Calculated properties

Ge2 Ni3 Pt3 Si1 in P-62m, #189 by PBEsol -> lowest optical phonon at the zone centre (negative if imaginary) 76.64 cm⁻¹, resistivity from phonons at 300 K (in the basal plane) 25.92 μΩ cm, resistivity from phonons at 300 K (along c) 20.88 μΩ cm, electron-phonon coupling constant λ 0.296, electrons' mean free path at 300 K 8.450 nm
Cu2 Hg1 S1 Se1 Si1 Te2 in Cm, #8, +3.6% shear, axes [001] and [010] by HISS -> computed band gap 1.33 eV